[r2SCAN] tetragonal Y3Ir2Zn (space group P4/mmm), 193Ir Mössbauer spectroscopy: iridium quadrupole splitting Δ = -0.71 mm/s, iridium electric field gradient (Vzz) = -4.63 ×10²¹ V/m², Ir quadrupolar asymmetry parameter ηQ = 0.00
[r2SCAN] Sc4MgRhIr2 (space group R-3m), 193Ir Mössbauer spectrum: iridium quadrupole splitting Δ = -0.48 mm/s, iridium electric field gradient (Vzz) = -3.13 ×10²¹ V/m², Ir quadrupolar asymmetry parameter ηQ = 0.00
[r2SCAN] Y2AuZn (space group P4/mmm), 197Au Mössbauer spectrum: gold quadrupole splitting Δ = 1.20 mm/s, gold electric field gradient (Vzz) = 11.3 ×10²¹ V/m², Au quadrupolar asymmetry parameter ηQ = 0.00
[r2SCAN+rVV10] tetragonal Tl2CuAuCl6 (space group I4/mmm), 197Au Mössbauer spectroscopy: gold quadrupole splitting Δ = -0.20 mm/s, gold electric field gradient (Vzz) = -1.92 ×10²¹ V/m², Au quadrupolar asymmetry parameter ηQ = 0.00
[r2SCAN] orthorhombic Rh5AuZn6 (space group Immm), 197Au Mössbauer spectroscopy: gold quadrupole splitting Δ = -0.52 mm/s, gold electric field gradient (Vzz) = -4.58 ×10²¹ V/m², Au quadrupolar asymmetry parameter ηQ = 0.67
[r2SCAN] tetragonal Mg2PdAu4 (space group I4/mmm), 197Au Mössbauer spectroscopy: gold quadrupole splitting Δ = 2.88 mm/s, gold electric field gradient (Vzz) = 24.1 ×10²¹ V/m², Au quadrupolar asymmetry parameter ηQ = 0.89
[r2SCAN] monoclinic Ni3IrZn (space group P21/c), 193Ir Mössbauer spectroscopy: iridium quadrupole splitting Δ = 0.50 mm/s, iridium electric field gradient (Vzz) = 2.97 ×10²¹ V/m², Ir quadrupolar asymmetry parameter ηQ = 0.77
[r2SCAN] Pt9AuSn2 (space group P4/mmm), 197Au Mössbauer spectrum: gold quadrupole splitting Δ = 0.07 mm/s
[r2SCAN] tetragonal Cu2Au (space group I4/mmm), 197Au Mössbauer spectroscopy: gold quadrupole splitting Δ = -0.81 mm/s, gold electric field gradient (Vzz) = -7.62 ×10²¹ V/m², Au quadrupolar asymmetry parameter ηQ = 0.00
[r2SCAN] orthorhombic ScIr2Si (space group Cmcm), 193Ir Mössbauer spectroscopy: iridium quadrupole splitting Δ = 2.31 mm/s, iridium electric field gradient (Vzz) = 13.9 ×10²¹ V/m², Ir quadrupolar asymmetry parameter ηQ = 0.70
[r2SCAN] orthorhombic Mg5Au2Ge (space group Pbam), 197Au Mössbauer spectroscopy: gold quadrupole splitting Δ = 1.44 mm/s, gold electric field gradient (Vzz) = 13.6 ×10²¹ V/m², Au quadrupolar asymmetry parameter ηQ = 0.10
[r2SCAN] tetragonal Sr5AuZn2 (space group I4/mcm), 197Au Mössbauer spectroscopy: gold quadrupole splitting Δ = -1.56 mm/s, gold electric field gradient (Vzz) = -14.7 ×10²¹ V/m², Au quadrupolar asymmetry parameter ηQ = 0.00
[r2SCAN] hexagonal Y3Mg3Cu2Au (space group P-62m), 197Au Mössbauer spectroscopy: gold quadrupole splitting Δ = 0.69 mm/s, gold electric field gradient (Vzz) = 6.48 ×10²¹ V/m², Au quadrupolar asymmetry parameter ηQ = 0.00
[r2SCAN] orthorhombic TaCoAu (space group Cmcm), 197Au Mössbauer spectroscopy: gold quadrupole splitting Δ = -1.66 mm/s, gold electric field gradient (Vzz) = -15.5 ×10²¹ V/m², Au quadrupolar asymmetry parameter ηQ = 0.21
[r2SCAN] La4Ir2Cu (space group C2/m), 193Ir Mössbauer spectrum: iridium quadrupole splitting Δ = -4.94 mm/s, iridium electric field gradient (Vzz) = -31.8 ×10²¹ V/m², Ir quadrupolar asymmetry parameter ηQ = 0.23
[r2SCAN] hexagonal K3LuIr2O9 (space group P63/mmc), 193Ir Mössbauer spectroscopy: iridium quadrupole splitting Δ = -0.67 mm/s, iridium electric field gradient (Vzz) = -4.37 ×10²¹ V/m², Ir quadrupolar asymmetry parameter ηQ = 0.00